DFT results

C2H6 on hydroxylated anatase TiO2(001) with 4.7 terminal OH per nm², coverage 0.78 per nm², intact | r²SCAN+rVV10 (remark: the real surface's reconstruction is left out) | shortest nonbonded distance from adsorbate H to surface Ti 3.06 Å | largest change in C-H bond length on adsorption 0.003 Å | largest change in C-C bond length on adsorption 0.000 Å
dicobalt hexacarbonyl tert-butylacetylene adsorbed on TiN(111), with a full layer of O in the places of the next N, coverage 0.68 per nm², intact | r²SCAN+rVV10 (remark: an idealized termination) | shortest nonbonded distance from adsorbate H to surface Ti 3.02 Å | largest change in Co-Co bond length on adsorption 0.014 Å | largest change in Co-C bond length on adsorption -0.014 Å